At the phonons alone in r2SCAN, at 300 K level, Rh3Zn2Al (space group Cmmm) shows a r2SCAN electron mean free path at room temperature, including any spin-orbit correction of 25.8 nm and a r2SCAN electron-phonon resistivity at room temperature, SOC-corrected where applicable of 4.13 μΩ·cm. According to the Boltzmann equation for a metal (on r2SCAN's electron-phonon coupling, with PBEsol's spin-orbit correction), Th3Ni4Ge4 (space group Immm) has a r2SCAN electron mean free path at room temperature, including any spin-orbit correction of 3.1 nm, a r2SCAN electron-phonon resistivity at room temperature, SOC-corrected where applicable of 83.39 μΩ·cm, a line resistivity at 8 nm linewidth and 300 K (square cross-section, r2SCAN with any spin-orbit coupling correction) of 96.1 μΩ·cm, a τ_Drude(300 K) of 7.2 fs, a ρ_max/ρ_min over directions (r2SCAN, SOC-corrected where applicable) of 1.32 and a minimum over directions of the phonon-limited resistivity ρ at room temperature (r2SCAN, with SOC correction if any) of 72.64 μΩ·cm.